DFT results

| crystal | case | functional | deformation energy of the surface [eV] | deformation energy of the adsorbate [eV] | interaction energy of the deformed adsorbate and surface [eV] | nonlocal dispersion term of the adsorption energy [eV] |
|---|---|---|---|---|---|---|
| Co(EtCp)2 adsorbed on hydroxylated α-Al2O3(0001), with 15.3 bridging OH per nm² | 0.73 intact molecules per nm² | r²SCAN+rVV10 | 0.02 | 0.05 | -1.07 | -0.63 |